Simulation summary

| formula | symmetry | system | theory | result |
|---|---|---|---|---|
| WMnFeAl | F-43m | (110) surface, 8.2 Å film | DFT (PBEsol) | mean distance to the nearest neighbour 2.454 Å; distance between the film's outermost nuclei 6.522 Å; shortest distance between two atoms 2.414 Å |
| Pd6AuZn2 | - | (010)-oriented slab, ~11 Å thick ({001} of the parent tetragonal lattice), outermost Pd replaced by Ni | DFT (PBEsol) | mean distance to the nearest neighbour 2.476 Å; height between the outermost atoms 8.674 Å; distance from a replaced site to the nearest atom of the rest of the film 2.384 Å |
| C40 vanadium disilicide(11-20) slab | - | film 5.3 angstroms in thickness | r2SCAN meta-GGA | mean distance to the nearest neighbour 2.447 Å; distance between the film's outermost nuclei 4.407 Å; shortest distance between two atoms 2.396 Å |
| Zr2TiSe3Te3 | Cm | sheet, 1 layer | r²SCAN+D3(BJ) | mean distance to the nearest neighbour 2.691 Å; height between the outermost atoms 3.643 Å; lattice constant a 3.815 Å; lattice constant b 19.87 Å |